Calculated properties

Crystal & Symmetry & System & Theory & Result \\
\hline
palladium gallium telluride Pd$_8$GaTe$_2$ & P$\bar{1}$, No. 2 & - & DFT-r2SCAN & volume 17 Å³/atom \\
strontium metatantalate (SrTa$_2$O$_6$) & P4/mmm, No. 123 & $\mathrm{Nb_{Ta}}$ defect, 1/8 substitution & SevenNet-0 (machine-learned potential) & substitution energy E$_{sub}$ 1.2 eV \\
lithium barium phosphide LiBaP & P6$_3$/mmc, No. 194 & (11$\bar{2}$0) surface plane, 11.2 Å thick layer & DFT-HSE06 & computed electronic band gap 1.3 eV \\
La-Y-Sc compound La$_2$YSc & R3m, No. 160 & (11$\bar{2}$0) surface plane, 3.5 Å thick layer & DFT-r2SCAN & work function 2.7 eV \\